Computed values

[HSE06] Co3Ga2Mn (P2/m, monoclinic) (remark: doubtful: it relaxed to a cell whose proportions differ from the given one's by over 8%): density of electronic states g(E) within roughly 0.4 eV on either side of the Fermi level = 0.289 states/eV per atom, spin polarization near EF = -19.04 %, maximum spin magnetic moment on a single atom = 4.003 μ_B